| Compound | Symmetry | System | Functional | (S²σ/τ)_max at room temperature [×10¹⁰ W/(m K² s)] | (S²σ/τ)_max at T = 600 K [×10¹⁰ W/(m K² s)] | (S²σ/τ)_max at T = 900 K [×10¹⁰ W/(m K² s)] |
|---|---|---|---|---|---|---|
| Ba$_{3}$GeO$_{4}$ | Pmn2$_{1}$ | p-type transport | HSE06 with spin–orbit coupling | 8.6 | 26 | 44 |